* H-covered GaN(0001), with one Sc atom in the nearest like top site that isn't bonded to the site, reaction H* + H* → H2(g) (recombinative desorption) at two neighbouring top atoms (Ga-H and Ga-H), 0.75 ML H coverage, 1.05 nm² surface cell: RPBE//r2SCAN+rVV10 (remark: not checked against measurements; includes a rearrangement after desorption) desorption energy of the gaseous product -1.02 eV